Computed values

Formula	System	Theory	Remark	Ground-state Bader charge of Ga [e]	Final-state partial charge on Ga from Bader analysis, including the charge of the core hole [e]
bare β-Ga2O3(010)	surface Ga atom (bonded to 3 O, and to N of the adsorbate; level with the adsorbate-free surface's top heavy atom) beside reacted SiH3(NiPr2) (split into C6H16NSi (on Ga and O) and H (on Ga)), coverage 0.73 per nm²	r2SCAN on r2SCAN+rVV10 geometries	the surface is metastable, as it has a lower form; other products may be lower	1.81	2.14